With DFT-r2SCAN, we obtain for Y3Pd20Si6 (Fm-3m) a density of 9.34 g/cm³, an energy above competing phases of -36 meV/atom, a cohesive energy of 5.05 eV/atom and a states at Fermi level of 0.37 per eV per atom. Calculations on β′-molybdic oxide with r²SCAN+U+rVV10 yield a shear modulus of 31 GPa and a Young's modulus of 75 GPa.